DFT results

CaIrSn [Pnma], (101) surface | r²SCAN | adsorption energy of O by r2SCAN: -0.57 eV
Rh7Y3As4 (112) surface [C2/m, No. 12] | r²SCAN | adsorption energy of O by r2SCAN: -0.91 eV | adsorption energy of C by r2SCAN: 1.16 eV | adsorption energy of C less that of O by r2SCAN: 2.07 eV
Ag2TeSe [Cm], (010) surface | r²SCAN | adsorption energy of O by r2SCAN: 1.884 eV | adsorption energy of OOH by r2SCAN: 4.65 eV | adsorption energy of O less that of OOH by r2SCAN: -2.76 eV
BiInPt2 (10-10) surface [P-6m2, No. 187] | r²SCAN | adsorption energy of O by r2SCAN: 1.817 eV | adsorption energy of OOH by r2SCAN: 3.65 eV | adsorption energy of O less that of OOH by r2SCAN: -1.83 eV
NiAs-type manganese antimonide (11-23) surface [P6_3/mmc, No. 194] | r²SCAN | adsorption energy of O by r2SCAN: 0.06 eV | adsorption energy of C by r2SCAN: 3.49 eV | adsorption energy of C less that of O by r2SCAN: 3.42 eV
Ti2CN (10-14) surface [R-3m, No. 166] | r²SCAN | adsorption energy of O by r2SCAN: 0.138 eV
Zr2CN (10-14) surface [R-3m, No. 166] | r²SCAN | adsorption energy of O by r2SCAN: -0.19 eV
Fe2ErSi2 (001) surface [I4/mmm, No. 139] | r²SCAN | adsorption energy of O by r2SCAN: -2.09 eV | adsorption energy of N by r2SCAN: -1.28 eV | adsorption energy of N less that of O by r2SCAN: 0.817 eV
GaTa (111) surface [Cmcm, No. 63], slab: large | r²SCAN | adsorption energy of O by r2SCAN: -1.56 eV
famatinite Cu3SbS4 (102) surface [I-42m, No. 121] | r²SCAN | adsorption energy of O by r2SCAN: 1.95 eV | adsorption energy of OH by r2SCAN: 0.56 eV | adsorption energy of O less that of OH by r2SCAN: 1.39 eV
Fe6AlGe [P4/mmm], (112) surface | r²SCAN | adsorption energy of O by r2SCAN: -0.62 eV | adsorption energy of C by r2SCAN: 2.39 eV | adsorption energy of C less that of O by r2SCAN: 3.016 eV
Pd3S (112) surface [Cmcm, No. 63] | r²SCAN | adsorption energy of O by r2SCAN: 1.58 eV | adsorption energy of CO by r2SCAN: -1.79 eV | adsorption energy of O less that of CO by r2SCAN: 3.366 eV
AlNi8 (301) surface [I4/mmm, No. 139], slab: large | r²SCAN | adsorption energy of O by r2SCAN: -0.382 eV
SrPd6HgBi4 [P-1], (100) surface, slab: large | r²SCAN | adsorption energy of O by r2SCAN: 0.514 eV | adsorption energy of OOH by r2SCAN: 2.66 eV | adsorption energy of O less that of OOH by r2SCAN: -2.15 eV
Ni3Fe4 (221) surface [P-1, No. 2] | r²SCAN | adsorption energy of O by r2SCAN: -1.067 eV
Al4Sr (112) surface [I4/mmm, No. 139] | r²SCAN | adsorption energy of O by r2SCAN: -2.092 eV
Al2CuRh (110) surface [Cmme, No. 67] | r²SCAN | adsorption energy of O by r2SCAN: -1.123 eV | adsorption energy of OOH by r2SCAN: 2.83 eV | adsorption energy of O less that of OOH by r2SCAN: -3.96 eV
LaZrN2 [R-3m], (10-14) surface | r²SCAN | adsorption energy of O by r2SCAN: -1.508 eV
CaPtAl6 [P4/mmm] | r²SCAN | adsorption energy of O by r2SCAN: -2.188 eV
NiVSi (210) surface [Pnma, No. 62] | r²SCAN | adsorption energy of O by r2SCAN: -1.52 eV | adsorption energy of C by r2SCAN: 2.30 eV | adsorption energy of C less that of O by r2SCAN: 3.819 eV
AlMoGe [Fdd2, No. 43], slab: large | r²SCAN | adsorption energy of O by r2SCAN: -1.66 eV
Sr3Ni7N4 [Immm], (001) surface | r²SCAN | adsorption energy of O by r2SCAN: -0.59 eV | adsorption energy of C by r2SCAN: 2.91 eV | adsorption energy of C less that of O by r2SCAN: 3.496 eV
Heusler MnCo2Sb (110) surface | r²SCAN | adsorption energy of O by r2SCAN: -0.55 eV | adsorption energy of N by r2SCAN: -0.53 eV | adsorption energy of N less that of O by r2SCAN: 0.016 eV
CeCu3Mn4O12 [Im-3], (110) surface | r²SCAN | adsorption energy of O by r2SCAN: 2.386 eV | adsorption energy of OOH by r2SCAN: 2.63 eV | adsorption energy of O less that of OOH by r2SCAN: -0.25 eV
nickel digermanide (111) surface [Fm-3m, No. 225] | r²SCAN | adsorption energy of O by r2SCAN: 0.84 eV | adsorption energy of N by r2SCAN: 1.33 eV | adsorption energy of N less that of O by r2SCAN: 0.49 eV
IrFeMg (101) surface [Imma, No. 74] | r²SCAN | adsorption energy of O by r2SCAN: -1.00 eV | adsorption energy of N by r2SCAN: 0.06 eV | adsorption energy of N less that of O by r2SCAN: 1.058 eV
ZrNi5Zn7 [Imm2], (001) surface | r²SCAN | adsorption energy of O by r2SCAN: -1.23 eV | adsorption energy of C by r2SCAN: 1.90 eV | adsorption energy of C less that of O by r2SCAN: 3.13 eV
Nb2C [P-3m1] | r²SCAN (remark: −2.83 eV on another face) | adsorption energy of O by r2SCAN: -3.32 eV
Hf3GeN (130) surface [Cmcm, No. 63] | r²SCAN | adsorption energy of O by r2SCAN: -3.488 eV
CsCl-type zirconium cobalt (110) surface | r²SCAN | adsorption energy of O by r2SCAN: -2.74 eV | adsorption energy of C by r2SCAN: 0.59 eV | adsorption energy of C less that of O by r2SCAN: 3.327 eV
PtRh3 (112) surface [I4/mmm, No. 139] | r²SCAN | adsorption energy of O by r2SCAN: 0.25 eV | adsorption energy of CO by r2SCAN: -2.11 eV | adsorption energy of O less that of CO by r2SCAN: 2.352 eV
Sn3Au5La2 (001) surface [C2/c, No. 15] | r²SCAN | adsorption energy of O by r2SCAN: -0.421 eV | adsorption energy of OOH by r2SCAN: 2.15 eV | adsorption energy of O less that of OOH by r2SCAN: -2.57 eV